{"formula": "α-cristobalite SiO2(101) with 4.9 NH2 per nm²", "case": "etch step (*O)SiF3 + HF(g) + H2O(g) → *OH + H2O(g) + SiF4(g) (HF breaking the last Si-O back bond, with H2O as the proton's relay; once the site has reacted with 2 HF), 1.63 nm² cell", "xc": "rev-vdW-DF2//r2SCAN+rVV10", "remark": "r2SCAN+rVV10 missed its lab check on barriers; a higher saddle may lie on the way; a lower path may exist; a proton is already shared or passed in the adsorbed state; the saddle covers only a later part of the step; the surface is metastable, as it has a lower form", "activation energy Ea with respect to the adsorbed reactant state [eV]": 0.88}
{"formula": "the gas-phase dissociative ionization e⁻ + Sc(NH2)(OiPr)2 → Sc(OiPr)2⁺ + NH2 + 2 e⁻", "xc": "ωB97M-V//ωB97X-D3(BJ)", "remark": "not checked against measurements", "thermodynamic energy threshold E_thr at 0 K [eV]": 9.77}
{"formula": "aqueous conversion of [Ni(C6H4O2)2(H2O)2]²⁻ (octahedral, triplet, ligand bound by 4 phenolic O) to [Ni(C6H4O2)2]²⁻ (square planar, singlet, ligand bound by 4 phenolic O)", "case": "balanced by liquid water; ligand, in any protonation state: catecholate", "xc": "ωB97M-V/SMD//B3LYP-D4 with 12 explicit outer waters and a learned potential's vibrations", "remark": "not checked against measurements; unsure by about 10 kJ/mol", "Gibbs energy change under standard-state conditions at 25 °C [kJ mol⁻¹]": 60.0}
{"formula": "4H-silicon carbide", "case": "antisite Si on the C sublattice paired with the C self-interstitial (Si_C–Cᵢ), 4H polytype, charge +1, spin 1/2, on the quasi-cubic site of C, about Cs symmetry, nucleus: Si with 3 C at 1.85 to 1.87 Å and 1 Si at 2.18 Å, 2.93 Å from the atom with the most spin, mean of 2 alike", "xc": "PBEsol on HSE06 geometries", "remark": "this charge is never the stable one", "Voronoi spin population of the atom [electrons]": 0.046}
{"formula": "extra hydrogen atom in an interstitial position near the boundary between HfO₂/SiO₂ and the (001) face of Si₀.₇₅Ge₀.₂₅ strained to match silicon", "case": "0.0 Å into the Si0.75Ge0.25 from interface 1, the upper (001) face of Si0.75Ge0.25 against SiO2, bonded to 1 Ge + 1 Si at charge +1, bonded to 1 Si at charge -1, Fermi level at the VBM of Si0.75Ge0.25, against H2 molecules", "xc": "HSE06 hybrid DFT", "remark": "one site in one model; not checked against measurements", "defect formation energy in charge state +1 [eV]": 0.46, "defect formation energy in charge state 0 [eV]": 0.96, "defect formation energy in charge state -1 [eV]": 1.66}
{"formula": "CH₃CH₂OH(a) → CH₃CH₂O(a) + H(a) on Rh(111) precovered with 1.3 hexafluoroacetylacetonato ligands/nm²", "case": "1.57 nm² cell, hfac: hexafluoroacetylacetonate", "xc": "rev-vdW-DF2", "remark": "this method missed its lab check on clean surfaces' barriers; any barrier to entering the layer is left out", "energy of the activated complex relative to the reactant in the gas phase [eV]": -0.09}
{"formula": "the reaction CH3OH* → CH3O* + H* on Ru(0001) precovered with 1.9 (MeCp) per nm²", "case": "1.59 nm² cell", "xc": "rev-vdW-DF2", "remark": "this method missed its lab check on clean surfaces' barriers", "intrinsic activation energy of the surface step, from the adsorbed reactant [eV]": 0.58, "reverse reaction barrier with respect to separately adsorbed products [eV]": 1.41}
{"formula": "H abstraction from H₂O₂* forming OOH* and H* on Mo(110) functionalized with 2.3 acac per nm²", "case": "1.75 nm² cell, acac: acetylacetonate", "xc": "r2SCAN+rVV10//rev-vdW-DF2", "remark": "the same calculation in rev-vdW-DF2 missed its lab check on clean surfaces' barriers; the layer has a lower arrangement that the search missed; only an estimate, as no saddle converged; a reactant or product has no intact minimum; the clean surface's cell may differ in width; the clean surface's value is doubtful", "ΔEa,app (covered − clean), with gas-phase reference states [eV]": 0.46}
{"formula": "transition state of the gas-phase ligand metathesis of AlH₂(CH₃) with SiH₄ yielding AlH₃ and SiH₃CH₃", "case": "singlet-state reaction", "xc": "ωB97X-D3(BJ)", "distance between the Al and C atoms of the bond being broken [angstrom]": 2.08, "breaking-bond Al-C MBO": 0.62, "distance between the Si and H atoms of the bond being broken [angstrom]": 1.69, "breaking-bond Si-H MBO": 0.44, "length of the forming Al–H bond [angstrom]": 1.66, "forming-bond Al-H Mayer BO": 0.46}
{"formula": "amorphous In-Ga-Zn oxide (In:Ga:Zn = 5:1:6)", "case": "defect-free", "xc": "LAK on r2SCAN geometries", "remark": "such values missed their lab check, which had only other elements; a learned potential made the glass", "¹¹⁵In C_Q magnitude averaged over sites and over 7 quenched models [MHz]": 194, "minimum over 7 quenched structures of the average absolute quadrupolar coupling C_Q for ¹¹⁵In [MHz]": 181, "mean absolute ¹¹⁵In quadrupolar coupling constant C_Q (maximum of 7 quenched samples) [MHz]": 218, "1σ scatter of the mean quadrupole coupling constant magnitude C_Q of ¹¹⁵In over 7 quenched samples [MHz]": 12}
{"formula": "aqueous cleavage of the Si-O bond of Si(OH)3-OB(OH)3⁻ (a cluster model of borosilicate glass) by HO2⁻ (keeping its O-O bond)", "case": "3 extra explicit H2O, [etchant] = 1 M, associative pathway", "xc": "r2SCAN-D4/SMD//B3LYP-D4", "remark": "this method missed its lab check; continuum solvation is poor at so high a charge", "overall free-energy barrier ΔG‡ (25 °C, largest climb from the reactants or any earlier minimum) [kJ mol⁻¹]": 60.6, "log10 of the reaction rate per bond in 1/s from the Eyring equation at 25 °C with 1 M etchant": 2.2}
{"formula": "subsurface interstitial O under the N-terminated ε-TaN(10-11) surface", "case": "1.2 O atoms/nm², most stable site 2.15 to 4.3 Å deep", "xc": "r2SCAN+rVV10 on rescaled rev-vdW-DF2 geometries", "remark": "the same calculation in rev-vdW-DF2 missed its lab check on pure metals", "O absorption energy relative to H₂O(g) − H₂(g) (negative if exothermic) [eV]": -0.06, "energy relative to adsorbed O [eV]": 2.37}
{"formula": "ruthenium aluminide", "sg": "Pm3̄m, cubic", "case": "randomly placed Ge atoms on Al sites, 12% of Al sites, equivalent to 6.1 per 100 total lattice sites, no thermal vibrations, isotropic average", "xc": "LDA + Kubo-Greenwood on PBEsol geometries", "remark": "the extrapolation to zero broadening is over 20% unsure", "residual resistivity ρ0 [micro-ohm cm]": 2.4, "specific residual resistivity of the defects ρ0/c [μΩ cm per % of sites]": 0.39}
{"formula": "zinc blende ZnS", "case": "Sc incorporated on the Zn sublattice (Sc_Zn), net charge +1 e", "xc": "r2SCAN meta-GGA", "⟨q_Bader⟩ over 4 S atoms at 2.4 Å from the defect centre [e]": -1.05, "⟨q_Bader⟩ over 11 Zn atoms at 3.9 Å from the defect centre [e]": 0.94}
{"formula": "amorphous indium zinc oxide with an atomic In:Zn ratio of 5:1", "case": "In atom (with a share of the trapped electrons; neighbours O at 2.13, 2.15, 2.34 and 2.54 Å; nearest metal In at 2.93 Å; 1.7 Å from the defect) at an O vacancy holding one H (charge -1; as H on metal; the missing O was bonded to 3 In; nearest metals In at 1.7 Å, In at 1.9 Å, In at 2.3 Å, Zn at 3.0 Å and In at 3.8 Å)", "xc": "r2SCAN meta-GGA", "remark": "not checked against measurements; a learned potential made the glass; it may ionize in a larger cell; metals trap two of the electrons, and in HSE06 such forms are almost never as stable as charge +1; without the cell's charged background, about 0.2 eV higher per unit of positive charge; with the core hole its sign may differ", "initial-state In 1s core-level binding energy shift relative to the In average in the defect-free film [eV]": 0.20, "ΔEB(In 1s, initial state) with respect to the same site in the defect-free cell [eV]": 0.01}
{"formula": "amorphous gallium zinc oxide with an atomic Ga:Zn ratio of 1:5", "case": "O atom (bonded to 2 Ga and 1 Zn; 3.07 Å from the defect) at an O vacancy with one H 2.3 Å away (charge -1; as H on metal; the missing O was bonded to 2 Ga and 1 Zn; the metals nearest to the vacant site are Ga at 1.6 Å, Ga at 1.8 Å, Zn at 2.5 Å, Zn at 2.9 Å and Zn at 3.3 Å)", "xc": "LAK on r2SCAN geometries", "remark": "such values missed their lab check; a learned potential made the glass; metals trap two of the electrons, and in HSE06 such forms are almost never as stable as charge +1", "C_Q (e²qQ/h) of ¹⁷O [MHz]": 4.16}